First-principles data

interstitial H near the interface of amorphous Al2O3 on β-Ga2O3(-201) (host a-Al2O3, depth from interface 2: 1.2 Å, bonded neighbors: 1 O at q = +1, 1 Ga at q = -1) was studied in HISS (remark: one site in one model; a metastable level in HSE06; the same calculation in HSE06 missed its lab check), where its (0/-1) trap energy level above the β-Ga2O3 valence band (ET − EV) equals 2.82 eV.